crystal  space group  functional  remark  result
Ag3CmS3  R-3  DFT (r2SCAN)  -  formation energy -0.87 eV per atom
NbSiSb  P4/nmm, No. 129  DFT (r2SCAN)  metallic, and in good metals electrons carry most of the heat  electronic thermal conductivity from the Wiedemann–Franz law at 300 K 38 W/m·K; P-wave velocity VP 6.22 km/s; S-wave velocity VS 3.81 km/s; mean sound speed 4.20 km/s; Debye temperature 475 K; κL,min 1.1 W/m·K
TlY(SO4)2  C2/m, No. 12  DFT (r2SCAN)  -  CBM effective mass 0.73 mₑ
ordered RbGa0.5Al0.5Se2  Fddd, No. 70  r2SCAN+rVV10  -  formation energy -1.21 eV per atom
Ca2Ni  C2/m, No. 12  r2SCAN+rVV10  -  formation energy -0.01 eV per atom
ordered NbW0.5Mo0.5  F-43m, No. 216  DFT (r2SCAN)  -  reflectivity (450 nm) 58 %; reflectivity (550 nm) 58 %; reflectivity (633 nm) 59 %; reflectivity (650 nm) 60 %
Pd5Au4In  P4/mmm  DFT (r2SCAN)  -  distance between the nearest palladium and gold atoms 2.76 Å; distance between the nearest palladium and indium atoms 2.76 Å
Tm6PuO12  R-3, No. 148  DFT (r2SCAN)  4f levels left out  E_hull 0.0 meV/atom; calculated density 9.56 g/cm^3; total mag. moment w/o 4f contribution 2 μB per formula unit